First-principles data

Task: estimate the r2SCAN meta-GGA result for C in an interstitial position in β-N4Si3 (charge +3, Cs symmetry, atom: the defect's C, with 3 N and 2 Si as neighbours).
Answer: on-site IFC along the stiffest principal axis (rest of the lattice fixed) 49.3 eV/Å², second-largest eigenvalue of the single-atom Hessian (all other atoms frozen) 46.2 eV/Å² and on-site IFC (softest axis, other atoms fixed) 17.0 eV/Å²

Q: What does r2SCAN meta-GGA give for a complex of O in an interstitial position and C in an interstitial position in c-Si (charge +1, Cs symmetry, atom: the defect's C, with 3 Si as neighbours)?
A: The on-site IFC along the stiffest principal axis (rest of the lattice fixed) is 43.2 eV/Å², the second-largest eigenvalue of the single-atom Hessian (all other atoms frozen) is 21.3 eV/Å² and the on-site IFC (softest axis, other atoms fixed) is 4.41 eV/Å².

Q: What does r2SCAN meta-GGA give for a complex of a vacant Si site and a C substitutional on Si in low quartz (O2Si) (charge -4, C1 symmetry, atom: the defect's C, with 3 O as neighbours) (remark: the structure may be metastable in r2SCAN)?
A: The on-site IFC along the stiffest principal axis (rest of the lattice fixed) is 94.9 eV/Å², the second-largest eigenvalue of the single-atom Hessian (all other atoms frozen) is 50.5 eV/Å² and the on-site IFC (softest axis, other atoms fixed) is 17.6 eV/Å².

Q: What does r2SCAN meta-GGA give for a complex of H in an interstitial position and a S substitutional on O in monoclinic HfO2 (P21/c, monoclinic) (charge +3, at a 3-fold site of O, C1 symmetry, atom: the defect's S, with 1 O and 3 Hf as neighbours)?
A: The on-site IFC along the stiffest principal axis (rest of the lattice fixed) is 27.0 eV/Å², the second-largest eigenvalue of the single-atom Hessian (all other atoms frozen) is 14.5 eV/Å² and the on-site IFC (softest axis, other atoms fixed) is 9.88 eV/Å².

Q: What does r2SCAN meta-GGA give for a complex of an O substitutional on C and an Al substitutional on Si in 4H-CSi (4H polytype, charge -1, C1 symmetry, atom: the defect's O, with 2 Si and 1 Al as neighbours) (remark: the structure may be metastable in r2SCAN)?
A: The on-site IFC along the stiffest principal axis (rest of the lattice fixed) is 24.9 eV/Å², the second-largest eigenvalue of the single-atom Hessian (all other atoms frozen) is 16.8 eV/Å² and the on-site IFC (softest axis, other atoms fixed) is 7.33 eV/Å².

Q: What does r2SCAN meta-GGA give for a complex of H in an interstitial position and a F substitutional on O in alpha-Al2O3 (charge -2, C1 symmetry, atom: the defect's F, with 2 Al as neighbours)?
A: The on-site IFC along the stiffest principal axis (rest of the lattice fixed) is 26.3 eV/Å², the second-largest eigenvalue of the single-atom Hessian (all other atoms frozen) is 12.0 eV/Å² and the on-site IFC (softest axis, other atoms fixed) is 8.48 eV/Å².